DFT results

[HSE06 (partly with r2SCAN force constants) + T-matrix and Boltzmann transport] 3C-SiC (space group F-43m), H on C's site, neutral, 1 unpaired electron, H relaxed off the site, 1e20 defects/cm³ (remark: the same calculation in r2SCAN missed its lab check; leaves out scattering by the defect's spin or reorientation; may not be converged in the phonon mesh; from a small supercell, whose images affect the defect strongly): lattice thermal conductivity κL at 200 K = 245 W/m-K, lattice thermal conductivity κL at 400 K = 151 W/m-K, lattice thermal conductivity κL at 600 K = 112 W/m-K